r²SCAN run on intermetallic Pd5AuCu8 (Amm2, #38) (remark: doubtful: the cell and its end members may not have kept one structure) finished: mixing energy relative to Au3Cu4 and Pd3Cu4 in the I4/mmm structure = -18.71 meV/atom